First-principles data

When a substitutionally disordered alloy of CuGa(S0.25Se0.75)2 (space group I-42d) is calculated with r2SCAN, the mixing enthalpy ΔH_mix is 5.6 meV/atom, the ΔH_mix/[x(1 − x)] is 0.060 eV per shared site, the volumetric mass density is 5.30 g/cm³ and the unit-cell volume increase over the Vegard value is 0.0 %.